Calculations on Sr5Se4Te [#87] with r²SCAN yield an average volume per atom of 32.2 Å^3/atom.
Calculations on MoFe2ScN [#123] with SevenNet-l3i5 (machine-learned potential) (remark: not the ground state) yield an average volume per atom of 12.3 Å^3/atom.